With MACE-MPA-0 (machine-learned potential), we obtain for a (100)-oriented ordered Mg0.25Zn0.75O surface (I4/mmm, no. 139) (10.6 Å thick) a surface energy γ of 0.68 J/m².